Calculated properties

formula & space group & case & functional & remark & substitution energy [eV] \\
\hline
tetragonal intermetallic AgSn$_{2}$ & No. 139 & Pb replacing Sn, 1 of 18 replaced & PBEsol & doubtful: it relaxed to a cell whose proportions differ from the given one's by over 8% & 0.09 \\
CrB-type NiB & - & Se replacing B, 1 of 12 replaced & HSE06 & - & 4.30 \\
triclinic Cd$_{5}$ZnSe$_{6}$ (cadmium zinc selenide) & No. 1 & Au replacing Cd (site 1 of 5), 1 of 10 replaced & r²SCAN & - & 2.43 \\
trigonal Li$_{2}$Sb (lithium antimonide) & No. 159 & Cu replacing Li (13-fold site), 1 of 36 replaced & r2SCAN+D3(BJ) & doubtful & 1.67 \\